{"formula": "periclase (MgO)", "case": "Na_Mg–Na_Mg center, charge -1, spin 1/2, about C2v symmetry, nucleus: Mg with 6 O at 2.03 to 2.12 Å, 2.05 Å from the atom with the most spin, mean of 2 alike", "xc": "hybrid DFT (HSE06)", "remark": "HSE06, which gave the structure, may spread the hole too far; the isotropic part lacks core polarization", "isotropic ²⁵Mg hyperfine coupling a [MHz]": 5.00, "axial ²⁵Mg hyperfine coupling b (A∥ = a + 2b) [MHz]": -0.52}